DFT results

- rutile GeO2 (P42/mnm), As on Ge's site next to N on O's site, charge +1, spin 1/2, about Cs symmetry, nucleus: Ge with 5 O at 1.86 to 1.88 Å and 1 N at 1.97 Å, 1.97 Å from the atom with the most spin: PBEsol on HSE06 geometries ⁷³Ge NQCC (eQV_zz/h) -11.3 MHz, atomic spin population (Voronoi partitioning) -0.006 electrons
- amorphous In-Zn oxide (In:Zn = 5:1), In atom (bonded to 5 O and 1 H; to 6 O without the defect; 2.32 Å from the defect) at an O vacancy holding two H (charge 0; as two H on metals; the missing O was bonded to 3 In; nearest metals In at 2.0 Å, In at 2.3 Å, In at 2.5 Å, Zn at 2.9 Å and In at 3.4 Å): r2SCAN meta-GGA (remark: such values missed their lab check, which had only other elements; a learned potential made the glass) ¹¹⁵In quadrupole coupling C_Q (eQV_zz/h) -300 MHz, electric field gradient asymmetry parameter 0.52